First-principles data

clean Ir(111), band of the C-H stretch of CH bonded to two C and Pt (2 modes per cell) at the reacting site after the step Pt(MeCp)Me3 → C9H15Pt* + H* (Pt(MeCp)Me3 dissociates at a C-H bond of the ring's methyl), 1.0 nm² surface cell / rev-vdW-DF2 (remark: not checked against measurements; the product may have lower forms) / surface-normal component of the infrared intensity per cell 0.1 km/mol
polar orthorhombic HfO2 in Pca2_1, H at an interstitial site neighboring N incorporated on the O sublattice, charge +1, spin 1/2, on the O site with 3 Hf at a mean 2.10 Å, about C1 symmetry, nucleus: N with 1 H at 1.02 Å and 3 Hf at 2.13 to 2.49 Å, part of the defect and with the most spin / HSE06 (remark: this charge is never the stable one; the electron may be partly the host's own) / nitrogen-14 hyperfine interaction tensor eigenvalue closest to zero -14.3 MHz / intermediate-magnitude principal value of the ¹⁴N hyperfine tensor -14.9 MHz / A(¹⁴N) principal value (largest in magnitude) 83.6 MHz / core-polarization contribution to the ¹⁴N isotropic hyperfine coupling constant -32.7 MHz